Computed values

With r2SCAN, we obtain for TlSrHfF7 (space group Cmcm, #63) a formation energy of -3.72 eV per atom.